DFT results

- ThHf₃N₅ [Cmcm, orthorhombic]: DFT-r2SCAN formation energy -1.9 eV per atom
- Ag₃₂Sn₇IrSe₃₂ [Cm, monoclinic]: r2SCAN+rVV10 formation energy -0.2 eV per atom
- ordered BeSn₀.₅Si₀.₅P₂ [I4̄, tetragonal]: DFT-r2SCAN formation energy -0.4 eV per atom
- KSnBr3 [Pnma]: r2SCAN+rVV10 formation energy -1.3 eV per atom